We ran r2SCAN+rVV10 on GeWTe3 in No. 149 (remark: without spin-orbit coupling) and found that its theoretical electronic band gap is 0.10 eV.